Simulation summary

With r2SCAN+rVV10, we obtain for one Fe atom on free-standing nanoporous graphene with a pore made by removing one carbon hexagon, its 6 rim atoms replaced by O (remark: not checked against measurements; the atom falls into the opening, which then holds it; a hop in from further out wasn't calculated; leaving the opening costs more) a cross-layer diffusion barrier starting at the landing site of 0.00 eV.
Calculations on gaseous RuS2⁻ (quartet, anion of: ruthenium disulfide) with B2GP-PLYP-D3(BJ)//ωB97X-D3(BJ) (remark: a ground state's spin is unsure) yield a relative electronic energy of the doublet state (quartet = 0) of -0.05 eV.
Calculations on Al(acac)(CH3) adsorbed on Al-terminated θ-CuAl2(001) precovered with 10.9 O per nm² (1.46 nm² cell, acac: acetylacetonate) with optB88-vdW//rev-vdW-DF2 (remark: the same calculation in rev-vdW-DF2 missed its lab check on clean surfaces; the surface itself rearranges; the layer rearranges into a lower form than its reference; the layer has a lower arrangement that the search missed; may include a further rebuilding of the surface; it binds differently on the clean surface) yield an E_ads − E_ads(clean surface), positive if weaker of -0.04 eV.
With rev-vdW-DF2//r2SCAN+rVV10, we obtain for the reaction O-Hf(C5H5)(NMe2)2* + NH3 → O-Hf(NH2)(NMe2)2* + CpH (co-reactant's ligand exchange; following O-H* + HfCp(NMe2)3 → O-Hf(C5H5)(NMe2)2* + HNMe2; the grafted Hf is bonded to one O of the surface) on alpha-cristobalite SiO2 (101) surface, single silanol coverage 4.9 /nm² (A = 1.63 nm² per surface cell) (remark: not checked against measurements) an adsorption energy of the reactant before it reacts (negative values mean binding) of -0.70 eV, a reaction energy ΔE, separated reactants → separated products of 0.86 eV, a reaction energy from separated reactants to separated products, best site found of 0.67 eV, an E_rxn with the gaseous product still adsorbed, relative to the separated reactants of 0.38 eV and an energy cost of desorbing the gaseous product from the surface of 0.48 eV.
Calculations on gaseous Si(vinyl)2 (name: divinylsilicon) with ωB97M-V//ωB97X-D3(BJ) yield a Si 3p AO contribution to the excess-electron MO (optimized anion) of 61 %, a C 2p AO contribution to the excess-electron MO (optimized anion) of 38 % and an rms radius of the anion orbital holding the extra electron after geometry relaxation of 2.4 Å.
With r2SCAN+rVV10, we obtain for polar orthorhombic (Pca21) HfO2 with Al on 6.25% of the cation sites and F on 3.12% of the anion sites (stress-free, one quasi-random Hf30Al2O62F2 cell) an effective coordination number of aluminum of 5.1, an average bond length of Al of 1.913 Å, an effective coordination number of hafnium of 6.6, an average bond length of Hf of 2.124 Å, an effective coordination number of oxygen of 3.3 and an average bond length of O of 2.109 Å.
With RPBE//r2SCAN+rVV10, we obtain for the etch step *WO2 + *Cl → WO2Cl(g) (the W is an adatom, and takes Cl from the terrace) on W(110) with 0.9×10¹⁴ Cl/cm² on its terrace (surface area of 1.13 nm² per cell) (remark: not checked against measurements) a reaction energy excluding product desorption of 0.75 eV and a ΔEr to the lowest-energy adsorbed product found of 0.38 eV.
Calculations on the gas-phase dissociative electron attachment e⁻ + Hacnac → CH3NHC(CH3)CHCO⁻ + CH3 (parent molecule: 4-methylamino-3-penten-2-one) with CCSD(T)//ωB97X-D3(BJ) (remark: not checked against measurements; a ground state's spin is unsure) yield a thermochemical onset at 0 K of 3.47 eV.
With optB88-vdW//rev-vdW-DF2, we obtain for the reaction CN* → C* + N* on Si-terminated TiSi(210) (axes b < c < a) (remark: the same calculation in rev-vdW-DF2 missed its lab check) an activation energy from the adsorbed reactant of 1.52 eV.
Calculations on CH3C(CH)NC(ads) → CH3CCH(ads) + CN(ads) on mixed-terminated (Co/Si) CoSi(100) with harmonic transition-state theory on RPBE//rev-vdW-DF2 yield a log10 of the rate constant of the forward reaction in s⁻¹ at 200 °C of -0.4, a log10 of the rate constant of the forward reaction in s⁻¹ at 300 °C of 1.9, a log10 of the rate constant of the forward reaction in s⁻¹ at 400 °C of 3.5 and a log10 of the reverse rate coefficient in s⁻¹ per surface site at 300 °C, for unit coverages of the reacting species of 4.2.
With PBEsol ΔSCF on HSE06 geometries, we obtain for an O atom (bonded to 2 Si at 1.62 to 1.64 Å with an angle of 134°; 6.0 Å into the amorphous SiO2 from the interface at the C face (000-1) of 4H-SiC) in a stack of SiO2/4H-SiC structure (polar faces) after nitridation (remark: atoms' shifts narrowly missed their lab check; one small model of the interface) an EB − ⟨EB⟩ for O 1s (average taken inside the amorphous SiO2) of 0.13 eV, an initial-state O 1s CLS (vs. a-SiO2 interior average) of 0.07 eV and a core-hole screening contribution to the O 1s shift with respect to the average line in the interior of the amorphous SiO2 of 0.06 eV.
Calculations on the bond-breaking step RuO4* → RuO3* + oxygen adatom on ruthenium (0001) with a preadsorbed CO density of 7.9 nm⁻² (in-plane cell area 1.02 nm²) with RPBE//rev-vdW-DF2 (remark: the clean surface's value is doubtful; the top lies below the separated reactants or products) yield a change in transition-state energy from the clean surface, with both energies relative to the gas of 2.21 eV.
With DD-r2SCAN, we obtain for the point defect Al_Si in zircon-type hafnium silicate (spin magnetic moments of 2 and 1 μB in charge states +1 and 0, respectively) (remark: the same atoms are lower as another defect; such values missed their lab check) an Eem for electron capture at q = +1 (vertical, if radiative) of 6.30 eV and a vertical valence-band-to-defect transition energy, initial charge +1 of 2.29 eV.
Calculations on the point defect H_i in hexagonal lanthana in P-3m1, trigonal (charge 0, spin 1/2, about D3d symmetry, nucleus: La with 7 O at 2.35 to 2.75 Å, 4.81 Å from the atom with the most spin, mean of 6 alike) with PBEsol on HSE06 geometries (remark: this charge is never the stable one; the isotropic part lacks core polarization) yield an isotropic part of the ¹³⁹La hyperfine tensor of 25.3 MHz and a b(¹³⁹La) (A∥ = a_iso + 2b) of 4.55 MHz.
With BEEF-vdW + harmonic transition-state theory on rescaled rev-vdW-DF2 geometries and vibrations, we obtain for migration of the N atom deeper into Mo at its (110) surface (most weakly bound atom of a 5.3 atoms/nm² N adlayer (3 per cell), the rest remaining adsorbed, from its most stable subsurface site within 2.15 Å of the surface to its most stable site at a depth of 2.15–4.3 Å) (remark: not checked against measurements) a rate constant at 200 °C expressed as log₁₀(k/s⁻¹) of -2.6, a rate constant at 300 °C expressed as log₁₀(k/s⁻¹) of 0.1 and a rate constant at 400 °C expressed as log₁₀(k/s⁻¹) of 2.0.
Calculations on H interstitial in an amorphous In-Zn mixed oxide (In:Zn = 1:1 by moles of metal) (structure 7, 162 atoms per cell, EF = EC, μ = ½E(H2)) with HSE (remark: a learned potential made the glass; not checked against measurements; includes a lasting rearrangement of the glass) yield a formation energy E_f at the most favorable site for OH with two neighboring trapped electrons at charge -1 of 0.47 eV.